Simulation summary

With DFT-HSE06, we obtain for the cesium gold bromide Cs4AuBr3 in Cmmm a computed largest gap near EF of 3.897 eV and a computed highest occupied to lowest unoccupied eigenvalue gap of 3.897 eV.
Calculations on In5AlAs2P4 in P1 with DFT-PBEsol yield a formation energy per atom of -0.26 eV/atom.
Calculations on a vanadium-on-Cr substitution (site 1 of 2) in molybdenum chromium carbide MoCrC2 in P-3m1 (1 in 8) with DFT-HSE06 yield a density of electronic states g(E) within roughly 0.4 eV on either side of the Fermi level of 0.351 states/eV per atom.
With r2SCAN+D3(BJ), we obtain for the (010) surface plane of titanium ruthenium phosphide TiRu3P2 in Pmc2_1 (13.6 Å film) (remark: doubtful: it includes the strain energy of another functional's geometry) a specific surface energy of 2.82 J/m^2.
Calculations on the (100) surface of UPAs in P4/nmm (3.8 Å film) with DFT-HSE06 (remark: doubtful: a missing or small moment may come from starting with too little spin, or none) yield a computed electronic band gap of 1.21 eV.
With GAM, we obtain for the (110) surface of V3Ir in Fm-3m (4.2 Å film) a computed electronic band gap of 0.00 eV. Experimentally, bulk V3Ir (A15, Pm-3n) has a band gap of 0 eV (a metal, no gap).
Calculations on a neutral Cu-site vacancy (V_Cu) in Ag2CuSiS4 in I-4 (32-atom cell) with DFT-r2SCAN (remark: doubtful: the average over energy may be far from the value at the Fermi level itself, and can even change the other way) yield a density of electronic states g(E) within roughly 0.4 eV on either side of the Fermi level of 0.608 states/eV per atom.
Calculations on Hf2Cr3Mn in R-3m with HISS yield a density of electronic states g(E) within roughly 0.4 eV on either side of the Fermi level of 0.370 states/eV per atom.
Calculations on a Bi-on-Te substitution (Bi_Te) in HfSTe in P-3m1 (1 in 8) with DFT (LDA) (remark: doubtful: it includes the strain energy of another functional's geometry) yield a ΔE_sub of 1.37 eV.
With MACE-MPA-0 (machine-learned potential), we obtain for a neutral Ti-on-Li antisite (Ti_Li) in lithium barium titanium oxide Li2BaTiO4 in I-42m (32-atom cell, from the pure elements) a formation energy of 1.83 eV.
With DFT-r2SCAN, we obtain for the (001) surface of Ti2Rh in I4/mmm (14.5 Å film) a density of electronic states g(E) within roughly 0.2 eV on either side of the Fermi level of 1.106 states/eV per atom.
Calculations on a Ta-on-Sc substitution (Ta_Sc) in intermetallic Sc2ZrCo3 in P4/mmm (1 in 8) with HSEsol yield a density of electronic states g(E) within roughly 0.4 eV on either side of the Fermi level of 0.349 states/eV per atom, a near-EF spin polarization of 35.45 % and a maximum site-projected spin moment of 1.535 μB.
With r2SCAN+SOC, we obtain for KAuBr3 in C2/m an electron effective mass of 0.33 m0.
With DFT-PBEsol, we obtain for V4Co5 in I4/mmm an atomic volume of 11.1 Å^3/atom.
Calculations on Sr2BiSbO4BrCl in Pm with DFT-HSE06 yield an energy relative to the composition-weighted average of Sr2Sb2O4BrCl and Sr2Bi2O4BrCl in their Pm forms of -1.114 meV per atom.
Calculations on a thin film exposing the (001) face of intermetallic Ru2Co3 (about 13 Å thick ({110} on the underlying cubic axes), with Ir for the outermost Ru) with DFT-r2SCAN yield a net spin moment of 1.40 Bohr magnetons per atom.
Calculations on the technetium bromide TcBr3 in Pmmn with optPBE-vdW yield a density of electronic states g(E) within roughly 0.4 eV on either side of the Fermi level of 0.915 states/eV per atom.
Calculations on a Sb-on-S substitution (Sb_S) (site 1 of 2) in GaPO2S2 in P1 (1 in 12) with r2SCAN+rVV10 yield a ΔE_sub of 2.41 eV.
With DFT-r2SCAN, we obtain for intermetallic PdGa5 in I4/mcm a unit-cell edge length a of 6.426 Å and a unit-cell parameter c of 9.921 Å. Experiment gives PdGa5 (I4/mcm) a = 6.448, c = 10.003 Å (Ga5Pd type).
With DFT-r2SCAN, we obtain for the (100) surface plane of Cs3H2F in I4/mmm (6.5 Å film) an IP of 2.83 eV.
Calculations on a neutral Cu-site vacancy (V_Cu) (site 2 of 4) in intermetallic Ag2Cu7Al3 in Imm2 (36-atom cell) with DFT (LDA) yield a density of electronic states g(E) within roughly 0.4 eV on either side of the Fermi level of 0.269 states/eV per atom.
Calculations on a neutral Ag-site vacancy (V_Ag) in intermetallic AgCuAl6 in Fm-3m (32-atom cell, from the pure elements) with DFT-r2SCAN yield a formation energy of 0.23 eV.
Calculations on the (100) surface plane of thallium gallium selenide TlGaSe2 in I4/mcm (11.9 Å film) with MS1 (remark: doubtful: it includes the strain energy of another functional's geometry) yield a specific surface energy of 0.14 J/m^2.
With optB88-vdW, we obtain for a (11-20) film of SrAl (about 9 Å thick, with In for the outermost Al) a work function Φ of 3.47 eV.